W(P) Σ3 (111)/[1-10] symmetric tilt grain boundary, bcc W host with P at the boundary, substitutional at a W site 2.0 Å from the GB plane, one solute per 0.70 nm² by DFT (r2SCAN) (remark: this method missed its lab check) → E_seg relative to a substitutional site in bulk W (negative if bound) -1.27 eV